{"formula": "α-cristobalite SiO2(101) with 4.9 single silanols per nm²", "case": "band of the bend of OH bonded to Hf and Si (one mode per cell) at the reacting site after the step O-HfCl3* + H2 → O-HfHCl2* + HCl (earlier: HfCl4 binds at O-H and loses Cl as HCl), 1.6 nm² cell", "xc": "GGA-PBEsol", "remark": "not checked against measurements; the product may have lower forms; rough, from few k-points", "infrared intensity (per cell, summed over both in-plane directions) [km/mol]": 170}